First-principles data

A (11-20) film of FePt2Au (about 8 Å thick, with Li for the outermost Au) was studied in DFT (PBEsol), where its mean NN distance equals 2.585 angstrom, its thickness d from the bottommost to the topmost atom equals 7.194 angstrom and its first-neighbor distance from a substitutional site to the film's host atoms equals 2.708 angstrom. the (11-20) HfPdNiAl surface (P-6m2) (6.2 Å thick) was studied in r2SCAN meta-GGA, where its mean NN distance equals 2.506 angstrom, its vertical distance between the film's topmost and bottommost nuclei equals 4.277 angstrom and its minimum interatomic distance equals 2.424 angstrom. The (100) surface of La4Sn2O (I4/mmm) (9.6 Å film) was studied in r2SCAN meta-GGA, where its mean NN distance equals 2.844 angstrom, its vertical distance between the film's topmost and bottommost nuclei equals 8.189 angstrom and its minimum interatomic distance equals 2.338 angstrom. the (1 0 0) RbAgInCl6 surface (C2) (10.4 Å thick) was studied in r2SCAN meta-GGA, where its mean NN distance equals 2.519 angstrom, its vertical distance between the film's topmost and bottommost nuclei equals 9.914 angstrom and its minimum interatomic distance equals 2.352 angstrom. The (110) surface of Hf5MnRh4 (P4/mmm) (9.0 Å film) was studied in r2SCAN meta-GGA, where its mean NN distance equals 2.688 angstrom, its vertical distance between the film's topmost and bottommost nuclei equals 7.122 angstrom and its minimum interatomic distance equals 2.603 angstrom. Within r2SCAN meta-GGA, the (0 0 1) MoSn2O6 surface (P4_2/mnm) (14.6 Å thick) is found to have a mean NN distance of 1.968 angstrom, a vertical distance between the film's topmost and bottommost nuclei of 13.14 angstrom and a minimum interatomic distance of 1.738 angstrom. Within r2SCAN meta-GGA, the (0 0 1) Ta2Mo2C3 surface (C2/m) (10.4 Å thick) is found to have a mean NN distance of 2.081 angstrom, a vertical distance between the film's topmost and bottommost nuclei of 8.625 angstrom and a minimum interatomic distance of 1.973 angstrom. A (110)-cut slab of VIr8 (around 11 Å thick, {100} surface in the parent cubic setting, substitutional Cu on the outermost Ir sites) was studied in DFT (PBEsol), where its mean NN distance equals 2.543 angstrom, its thickness d from the bottommost to the topmost atom equals 9.107 angstrom and its first-neighbor distance from a substitutional site to the film's host atoms equals 2.540 angstrom. the (1 0 1) Hf5Co4Pd surface (P4/mmm) (9.2 Å thick) was studied in r2SCAN meta-GGA, where its mean NN distance equals 2.645 angstrom, its vertical distance between the film's topmost and bottommost nuclei equals 8.503 angstrom and its minimum interatomic distance equals 2.537 angstrom. Within HSE06+D3, a sheet of HfZr4Se10 (C2/m) (2 layers) is found to have a mean NN distance of 2.676 angstrom, a thickness d from the bottommost to the topmost atom of 9.456 angstrom and a mean interlayer distance of 6.318 angstrom. the (1 0 0) PoGa2Se4 surface (I4/m) (3.8 Å thick) was studied in r2SCAN meta-GGA, where its mean NN distance equals 2.485 angstrom, its vertical distance between the film's topmost and bottommost nuclei equals 2.478 angstrom and its minimum interatomic distance equals 2.400 angstrom. the (1 1 0) MoAl surface (Fd-3m) (6.5 Å thick) was studied in r2SCAN meta-GGA, where its mean NN distance equals 2.611 angstrom, its vertical distance between the film's topmost and bottommost nuclei equals 4.546 angstrom and its minimum interatomic distance equals 2.574 angstrom. Within r2SCAN meta-GGA, the (1 0 0) D023 MgAg3 surface (8.1 Å thick) is found to have a mean NN distance of 2.860 angstrom, a vertical distance between the film's topmost and bottommost nuclei of 6.304 angstrom and a minimum interatomic distance of 2.838 angstrom. Within r2SCAN meta-GGA, the (11-20) surface of Mo2CSi (P-6m2) (7.4 Å film) is found to have a mean NN distance of 2.193 angstrom, a vertical distance between the film's topmost and bottommost nuclei of 6.024 angstrom and a minimum interatomic distance of 1.974 angstrom. Within DFT (PBEsol), a (001) film of AgBS2 (about 9 Å thick (on the ordered crystal's own axes), with O for the outermost S) is found to have a mean NN distance of 1.830 angstrom, a thickness d from the bottommost to the topmost atom of 7.664 angstrom and a first-neighbor distance from a substitutional site to the film's host atoms of 1.285 angstrom. Within r2SCAN meta-GGA, the (0 1 0) Nb3W3Mo2 surface (Immm) (9.0 Å thick) is found to have a mean NN distance of 2.697 angstrom, a vertical distance between the film's topmost and bottommost nuclei of 6.965 angstrom and a minimum interatomic distance of 2.650 angstrom. Within r2SCAN meta-GGA, the (1 1 0) TiAuAl surface (I4mm) (6.2 Å thick) is found to have a mean NN distance of 2.689 angstrom, a vertical distance between the film's topmost and bottommost nuclei of 4.247 angstrom and a minimum interatomic distance of 2.652 angstrom. Within r2SCAN meta-GGA, the (0 1 0) Pt7Cu4 surface (P-1) (4.6 Å thick) is found to have a mean NN distance of 2.542 angstrom, a vertical distance between the film's topmost and bottommost nuclei of 3.611 angstrom and a minimum interatomic distance of 2.494 angstrom. The (110) surface of BaAuO2 (C2/m) (8.8 Å film) was studied in r2SCAN meta-GGA, where its mean NN distance equals 2.157 angstrom, its vertical distance between the film's topmost and bottommost nuclei equals 7.832 angstrom and its minimum interatomic distance equals 1.931 angstrom. Within HSE06 hybrid DFT, the (1 0 1) Rb2ZrCl4Br2 surface (I4/m) (6.0 Å thick) is found to have a mean NN distance of 2.710 angstrom, a vertical distance between the film's topmost and bottommost nuclei of 3.213 angstrom and a minimum interatomic distance of 2.466 angstrom. Within r2SCAN meta-GGA, the (10-10) surface plane of HfN (hafnium mononitride) (P6_3/mmc) (8.1 Å thick) is found to have a mean NN distance of 2.206 angstrom, a vertical distance between the film's topmost and bottommost nuclei of 6.790 angstrom and a minimum interatomic distance of 2.170 angstrom. the (0 1 0) Rb2WF4Cl2 surface (C2/m) (9.2 Å thick) was studied in r2SCAN meta-GGA, where its mean NN distance equals 2.261 angstrom, its vertical distance between the film's topmost and bottommost nuclei equals 8.476 angstrom and its minimum interatomic distance equals 1.871 angstrom. The (0001) surface plane of CaIrO3 (calcium iridate) (R-3) (4.8 Å thick) was studied in r2SCAN meta-GGA, where its mean NN distance equals 2.048 angstrom, its vertical distance between the film's topmost and bottommost nuclei equals 3.520 angstrom and its minimum interatomic distance equals 2.019 angstrom. Within r2SCAN meta-GGA, the (1 0 1) Pt3Ga surface (I4/mcm) (4.5 Å thick) is found to have a mean NN distance of 2.528 angstrom and a vertical distance between the film's topmost and bottommost nuclei of 2.329 angstrom. A (001)-cut slab of MoNi2 (t_film ≈ 8 Å, surface ∥ parent {0001}_hex, Pt replacing the outermost Ni) was studied in DFT (PBEsol), where its mean NN distance equals 2.531 angstrom, its thickness d from the bottommost to the topmost atom equals 6.589 angstrom and its first-neighbor distance from a substitutional site to the film's host atoms equals 2.549 angstrom. Within DFT (PBEsol), the (11-20) MgCd2SSe2 surface (P3m1) (9.7 Å thick) is found to have a mean NN distance of 2.614 angstrom, a vertical distance between the film's topmost and bottommost nuclei of 8.098 angstrom and a minimum interatomic distance of 2.439 angstrom. A two-dimensional structure of TiSnS3Se (Pm) (2 ML) was studied in HSE06+D3, where its mean NN distance equals 2.465 angstrom, its thickness d from the bottommost to the topmost atom equals 9.264 angstrom and its mean interlayer distance equals 6.165 angstrom. Within HSE06 hybrid DFT, the (010) surface of Ge2STe (P21/m) (4.0 Å film) is found to have a mean NN distance of 2.504 angstrom, a vertical distance between the film's topmost and bottommost nuclei of 2.025 angstrom and a minimum interatomic distance of 2.382 angstrom. The (0 1 0) surface plane of AgSbTe2 (silver antimony telluride) (C2/m) (4.3 Å thick) was studied in r2SCAN meta-GGA, where its mean NN distance equals 2.722 angstrom, its vertical distance between the film's topmost and bottommost nuclei equals 2.202 angstrom and its minimum interatomic distance equals 2.702 angstrom. the (0 0 1) Tl2HgSiTe4 surface (I-42m) (10.5 Å thick) was studied in DFT (PBEsol), where its mean NN distance equals 2.787 angstrom, its vertical distance between the film's topmost and bottommost nuclei equals 9.406 angstrom and its minimum interatomic distance equals 2.483 angstrom. Within r2SCAN meta-GGA, the (10-10) surface plane of IrF3 (iridium trifluoride) (R-3c) (7.1 Å thick) is found to have a mean NN distance of 1.959 angstrom, a vertical distance between the film's topmost and bottommost nuclei of 7.079 angstrom and a minimum interatomic distance of 1.869 angstrom. A (11-20)-cut slab of Ba2MgAu6Al (slab thickness of about 10 Å, indexed in the ordered cell, Au atoms nearest the surface replaced with Cu) was studied in DFT (PBEsol), where its mean NN distance equals 2.652 angstrom, its thickness d from the bottommost to the topmost atom equals 8.829 angstrom and its first-neighbor distance from a substitutional site to the film's host atoms equals 2.553 angstrom.